* GaB2P3 (P3m1), +1.6% biaxial strain in the (0001) plane: SCAN strain energy 6.177 meV/atom, average in-plane stress (tensile positive) 4.508 GPa
* Zr2NbC2N (P-3m1): PET-OMAD-S (machine-learned potential) bulk modulus B 242 GPa